Computed values

Formula, Symmetry, Theory, ΔH_f [eV/atom]
VCr2AlB4, Pmmm, HSE06, -0.4